| Crystal | Theory | Remark | Result |
|---|---|---|---|
| MgTe2 (100)/ScAlN2 (010) [wurtzite (10-10)] | r²SCAN+rVV10 | - | work of separation W_sep 1.44 J/m²; minimum atom–atom distance between film and substrate 2.10 Å; dipole-induced potential shift at the interface 2.80 eV |
| interface of SrZrO3 with CaZr0.5Sn0.5O3 on a (001) KTaO3 substrate | a dielectric-dependent hybrid with spin–orbit coupling | - | band offset VBM(first layer) − VBM(second layer) 0.162 eV; computed bandgap of the first layer 5.897 eV; computed bandgap of the second layer 6.653 eV |
| hexagonal GaN (10-10)/CaMoO4 (101) heterojunction | r²SCAN+rVV10 with HSE06 band edges | - | band offset VBM(film) − VBM(substrate) 2.02 eV; band offset CBM(film) − CBM(substrate) 0.40 eV |
| interface of AgNbO3 with K0.5Ag0.5Nb0.5Sb0.5O3 on a (001) SrTiO3 substrate | a dielectric-dependent hybrid with spin–orbit coupling | - | band offset VBM(first layer) − VBM(second layer) 0.797 eV; computed bandgap of the first layer 2.178 eV; computed bandgap of the second layer 4.047 eV |
| La2Zr2O7 (110)/Ti (0001) | r²SCAN+rVV10 | an idealized interface; this method failed its lab check | frozen-ion inverse interfacial capacitance -1.0 m²/F; additional equivalent oxide thickness (EOT) with clamped ions -0.4 Å |
| Sr3SiO5 (101)/MgAl2C2 (10-11) | r²SCAN+rVV10 | - | work of separation W_sep 1.38 J/m²; minimum atom–atom distance between film and substrate 1.76 Å; dipole-induced potential shift at the interface -1.12 eV |
| GaP (100)/ZnGeAs2 (100) heterojunction, lattice match 3 | r²SCAN+rVV10 with dielectric-dependent hybrid r²SCAN band edges | not checked against measurements | band offset VBM(film) − VBM(substrate) -0.63 eV; band offset CBM(film) − CBM(substrate) 0.70 eV |
| a-P0.8Nb0.2O2.5/GaN heterojunction | DFT (r2SCAN) | a learned potential made the glass | insulator mass density ρ 2.376 g/cm³; ε∞ of the gate dielectric 2.349 |
| crystalline Ta3ZrN4/a-HfO2 interface, interfacial oxygen 2 nm⁻² | r²SCAN with HSE06 band edges | a learned potential made the glass; doubtful | hole barrier height 2.918 eV |
| largely disordered LuTa/a-HfO2 interface, interfacial oxygen 2 nm⁻² | r²SCAN with HSE06 band edges | a learned potential made the glass; doubtful | hole barrier height 4.387 eV |
| Nb3Sn (100)/MnSe (100) | r²SCAN+rVV10 with HSE06 band edges | this method failed a lab check: a barrier's change between two metals on one substrate | electron barrier height 0.93 eV; hole barrier height 1.27 eV |
| BiScO3 (010)/trigonal Si3N4 (10-10) | r²SCAN+rVV10 | - | work of separation W_sep 3.24 J/m²; minimum atom–atom distance between film and substrate 1.63 Å; dipole-induced potential shift at the interface -2.29 eV |